Simulation summary

crystal  symmetry  theory  shear modulus G [GPa]  modulus of elasticity [GPa]
SrLaAgHgO4  P2/m  r2SCAN meta-GGA  19  54
CuZnAlS3  C2221  r2SCAN meta-GGA  35  93
nickel gallium nitride (NiGa4N5)  P-4m2  r2SCAN meta-GGA  97  249
cesium bismuth molybdenum oxide (CsBiMoO6)  Pnma  r²SCAN+U  57  140
RbZr4O2N3  P63/mmc  r2SCAN meta-GGA  96  244
scandium tungsten oxide (Sc7W3O20)  P2/c  r²SCAN+U  72  191
kesterite-type Li2CuPS4  -  r2SCAN meta-GGA  22  56
gadolinium molybdenum nitride (GdMoN3)  C2/c  r2SCAN meta-GGA  40  101